Computed values

gas-phase reaction WI → W + I; ωB97M-V//PBE0-D3(BJ) (remark: a ground state's spin is unsure); bond dissociation enthalpy at 298 K 270.4 kJ/mol; Gibbs energy of reaction at 298 K and 1 bar 245 kJ/mol; Gibbs energy of reaction at 500 K and 1 bar 227 kJ/mol; Gibbs energy of reaction at 700 K and 1 bar 209 kJ/mol
gaseous 1-methoxy-2-methyl-2-propanol (Hmmp), O atom (bonded to 2 C), isolated gas-phase molecule; r2SCAN on r2SCAN+rVV10 geometries; Bader charge of O (ground state) -1.15 e; Bader charge of O (with the core hole, counting its charge) -0.65 e
transition state of the gas-phase reaction MoOCl4 + SiF(OH)(OSiH3)2 → MoO(OSiF(OSiH3)2)Cl3 + HCl, singlet path; second reactant: a molecular model of a silanol beside a fluoride; surface modeled: silica; ωB97X-D3(BJ); H-Cl distance (forming bond) 1.54 Å; H-Cl Mayer bond order (forming bond) 0.55
aqueous conversion of [Ru(C2H5O7P2)(OH)(H2O)3]⁻ (octahedral, doublet, ligand bound by 2 phosphoryl O, protonated at alcohol O and phosphoryl O) to [Ru(C2H6O7P2)(OH)2(H2O)2]⁻ (octahedral, doublet, ligand bound by 2 phosphoryl O, protonated at alcohol O and phosphoryl O ×2), balanced by liquid water; ligand, in any protonation state: 1-hydroxyethane-1,1-diphosphonate; LC-ωPBE-D3(BJ)/SMD//B3LYP-D4 with no outer waters (remark: not checked against measurements); standard Gibbs energy change at 25 °C 0.3 kJ/mol
gaseous InMe2I, name: iododimethylindium; ωB97X-D3(BJ); Hirshfeld charge on the In atom 0.57 e; Hirshfeld charge on each methyl ligand -0.16 e; Hirshfeld charge on the I atom -0.26 e
single-layer BN stacked on polar single-layer CuBiP2Se6, commensurate √7×√7/1×1 stack, 19° relative rotation, matching strain applied to the polar layer, its dipole moment directed towards BN, which faces its copper side; r2SCAN+rVV10 (remark: not checked against measurements); interlayer binding energy 15.45 meV/Å²; interlayer spacing between the facing atomic planes 3.440 Å; electrostatic potential step (vacuum above minus below) 0.436 V; electron transfer from the polar layer to BN -5.83 ×10¹² cm⁻²
single Ti atom on unsupported 1H-phase MoSe2 monolayer with a Mo vacancy and three of the Se atoms bonded to it also missing, cut from the upper face, at the first-order saddle point of the penetration path; r2SCAN+rVV10; deformation energy of the sheet 1.51 eV
ZnSe (space group F-43m), slip by 1/2[1-10] on (111), in the shuffle set, under 2% compressive biaxial strain in the plane; PBEsol on r2SCAN geometries (remark: not checked against measurements); unstable stacking fault energy (also relaxed sideways) 668 mJ/m²
graphite(0001), one impact of a neutral 42 eV Ar atom, incident along the normal, aimed at a point 0.1 Å from the highest C atom, on a line that passes 0.10 Å from C at the top and 1.36 Å from C at the top, slab at 0 K, depths below the host's highest atom, negative above it; r2SCAN molecular dynamics (remark: one trajectory, not a mean); depth of the projectile (at 0.9 fs) -3.42 Å; depth of the projectile (at 5.5 fs) -2.77 Å; depth of the projectile (at 10.1 fs) -2.12 Å; depth of the projectile (at 15 fs) -1.48 Å; depth of the projectile (at 19.8 fs) -0.98 Å; depth of the projectile (at 22.3 fs) -0.81 Å
bare C54-TiSi2(001) substrate against an amorphous SiO2 substrate with 4.1 × 10¹⁴ OH/cm², initial uptake of HfI4 with no inhibitor, gas-phase precursor at a pressure of 10 Pa; transition-state theory on optB88-vdW//r2SCAN+rVV10 (no better than guessing on published processes) (remark: r2SCAN+rVV10 missed its lab check on sticking probabilities; first steps on ideal surfaces, not a film's selectivity; one patch of a glass that a learned potential made; the reference surface relaxed to a lower form; the slab has a lower form; this approach missed its lab check on selectivity; uptake on TiSi2(001) may be too high); log10 of the uptake rate on TiSi2(001) over that on SiO2 (150 °C) 0.0; log10 of the uptake rate on TiSi2(001) over that on SiO2 (250 °C) 0.0; log10 of the uptake rate on TiSi2(001) over that on SiO2 (350 °C) 0.0
oxygen vacancy in TiN(001)/m-ZrO2(010)/TiN(001) stack with 5.5 extra O atoms per nm², d = 2.0 Å from the electrode's outermost plane, interface 1, 1 Ti + 2 Zr coordination, 9.2×10¹³ cm^-2; LAK (remark: one site in one model; the defect moves or rebonds away from this site; includes another atom's leaving its site; not checked against measurements); formation energy at the electrode's Fermi level (against O2 molecules) 1.72 eV; scavenging energy to move this site's O into the electrode (negative if favourable) (on an inner site of the electrode's N, which is pushed towards the interface or into it) 1.03 eV; scavenging energy to move this site's O into the electrode (negative if favourable) (in a vacancy of N that the electrode already has) -3.01 eV; energy to move this site's O to the nearer interface (negative if favourable) -0.14 eV
the gas-phase silylation Pt(CH3)3Cp + SiH4 → Pt(SiH3)(CH3)3 + CpH; ωB97M-V//ωB97X-D3(BJ); Eckart tunneling factor at the highest transition state (100 °C) 2.6; Eckart tunneling factor at the highest transition state (200 °C) 1.7; Eckart tunneling factor at the highest transition state (300 °C) 1.4; Eckart tunneling factor at the highest transition state (400 °C) 1.3